[HSE06] (010) Ag2SbF8 surface [C2/m, no. 12], 7.7 Å thick (remark: doubtful: it includes the strain energy of another functional's geometry): surface energy γ = 0.09 J/m^2
[SevenNet-l3i5 (machine-learned potential)] (100) RuMnBaP2 surface [I-4m2, no. 119], 5.8 Å thick: surface energy γ = 0.96 J/m^2